[RPBE//rev-vdW-DF2] reaction Ru(Me-amd)2(CO)2(g) → Ru(s) + 1/2 C2H4(g) + 4 HCN(g) + 2 CO(g) + 3 CH4(g), Me-amd: N,N'-dimethylacetamidinate (remark: this method missed its lab check, putting depositions too far uphill): ΔE_rxn (electronic) = 4.21 eV, free energy change of the reaction at 200 °C, 1 bar of each gas = -2.48 eV, free energy change of the reaction at 300 °C, 1 bar of each gas = -3.71 eV, free energy change of the reaction at 400 °C, 1 bar of each gas = -4.94 eV